DFT-LDA gives a sheet of HfS2 (+2% uniaxial strain along a shortest lattice vector) an E$_{vac}$ − E$_{CBM}$ of 5.53 eV.
DFT (PBEsol) gives a nanosheet of ScGe$_{2}$SbSe$_{5}$ (+1.5% biaxial strain in its plane) (remark: doubtful) an E$_{vac}$ − E$_{CBM}$ of 4.40 eV.
r2SCAN meta-GGA gives a nanosheet of ZrTiSe$_{4}$ (+1.6% biaxial strain in its plane) an E$_{vac}$ − E$_{CBM}$ of 5.43 eV.
HSE06 hybrid DFT gives a nanosheet of BiCl$_{3}$ (-0.8% uniaxial strain in its plane, at right angles to a shortest lattice vector) an E$_{vac}$ − E$_{CBM}$ of 4.23 eV.
r2SCAN meta-GGA predicts that a sheet of Hf2Ti2S4TeSe3 (+1.5% uniaxial strain along a shortest lattice vector, other dimensions held) (remark: doubtful) has an E$_{vac}$ − E$_{CBM}$ of 5.40 eV.
DFT-LDA gives a sheet of WMoS3Se (remark: doubtful) an E$_{vac}$ − E$_{CBM}$ of 4.49 eV.
r2SCAN meta-GGA gives a nanosheet of SnAsSe$_{3}$ (+4.8% uniaxial strain in its plane, at right angles to a shortest lattice vector) an E$_{vac}$ − E$_{CBM}$ of 4.56 eV.
DFT (PBE) predicts that a nanosheet of GaNbO$_{2}$Se$_{2}$ (remark: doubtful) has an E$_{vac}$ − E$_{CBM}$ of 4.60 eV.